Simulation summary

formula & symmetry & case & method & remark & DOS within ~0.2 eV of E$_{F}$ [states/eV per atom] \\
\hline
SrPd2Sb2 & P4/nmm & (100) surface, 9.3 Å film & HSE06 hybrid DFT & - & 0.354 \\
Ru3RhAl4 & I4/mmm & (100) surface, 6.3 Å film & HSE06 hybrid DFT & doubtful & 0.320 \\
CaNbRh2 & - & (110) film, about 9 Å thick (on the ordered crystal's own axes), with Li for the outermost Ca & r2SCAN meta-GGA & - & 0.909 \\
tetragonal In$_{3}$BiTe$_{4}$ & I4/mmm & - & DFT-LDA & - & 0.541 \\
rhombohedral Zr$_{2}$VSe$_{6}$ & R$\bar{3}$ & two-dimensional structure, 1 layer & r2SCAN+D3(BJ) & doubtful & 0.316 \\
orthorhombic Pd$_{2}$Ni$_{3}$GeSi$_{3}$ & Amm2 & (010) surface, 21.5 Å film & HSEsol & - & 0.311 \\
Pt5Au & P4/mmm & (110) surface, 5.9 Å film & HISS & doubtful & 0.712 \\
hexagonal YbAuSb & P6$_{3}$mc & (10$\bar{1}$0) surface, 8.1 Å film & r2SCAN meta-GGA & doubtful: the average over energy may be far from the value at the Fermi level itself, and can even change the other way & 2.350 \\